DFT results

r2SCAN+rVV10 with HSE06 band edges gives Nd on Cd's site in CdZn3Te4 (space group P-43m) (in the growth that favours it most) a formation energy in the +1 charge state with the Fermi level at the valence band maximum of 0.82 eV, a formation energy in the -1 charge state with the Fermi level at the valence band maximum of 4.55 eV and a formation energy in the -2 charge state with the Fermi level at the valence band maximum of 7.37 eV.
r2SCAN with HSE06 band edges gives F vacancy in Na2UF8 (space group I4/mmm) (in the growth that favours it most) a formation energy in the +1 charge state with the Fermi level at the valence band maximum of -2.68 eV and a formation energy in the 0 charge state with the Fermi level at the valence band maximum of 0.52 eV.